At the PET-OMat-S (machine-learned potential) level, the neutral V_N defect in Sr5IrSnN2 (space group P4/mmm) (36-atom cell, from the pure elements) (remark: not the ground state) shows a formation energy E_f of 2.06 eV.
According to MS0, the neutral B_i defect in InSb4Te7 (space group P-3m1) (36-atom cell, from the pure elements) (remark: doubtful: it includes the strain energy of another functional's geometry) has a formation energy E_f of 1.84 eV.
At the r2SCAN meta-GGA level, the neutral V_Hg defect (site 1 of 4) in BeHg2Te3 (space group P3m1) (36-atom cell, from the pure elements) shows a formation energy E_f of 0.87 eV.
At the MACE-MPA-0 (machine-learned potential) level, neutral vanadium on the niobium site in NbVGe2Sb2 (space group P4mm) (24-atom cell, from the pure elements) shows a formation energy E_f of 0.88 eV.
At the DFT (PBEsol) level, a neutral Sn vacancy in Ni9InSn2 (space group P4/mmm) (48-atom cell, from the pure elements) shows a formation energy E_f of 3.65 eV.
At the r2SCAN meta-GGA level, the neutral Mg_Pd defect (site 3 of 4) in Mg2FePd9 (space group P4/mmm) (48-atom cell, from the pure elements) shows a formation energy E_f of -0.90 eV.
According to HSE06 hybrid DFT, the neutral Sc_Sn defect (site 2 of 2) in ScAgSn2Se4 (space group P2/m) (32-atom cell, from the pure elements) (remark: doubtful: it includes the strain energy of another functional's geometry) has a formation energy E_f of -2.95 eV.
At the HSE06 hybrid DFT level, a neutral Y-on-Ga antisite (5-fold site) in YGa6 (space group P4/nbm) (28-atom cell, Ga-rich) (remark: doubtful: it includes the strain energy of another functional's geometry) shows a formation energy E_f of 4.08 eV.